Computed values

1. Fe_1 on Rh(110): DFT (PBEsol) nearest Rh neighbor distance in the transition-state geometry of the most favorable hop 2.31 angstrom, perpendicular height at the transition state for the most favourable hop, referenced to the clean surface's highest atom 1.05 angstrom, Bader charge at the saddle point for the most favorable hop 0.49 e, magnitude of the adatom's Hirshfeld magnetic moment (spin only) at the easiest hop's transition state 3.30 Bohr magnetons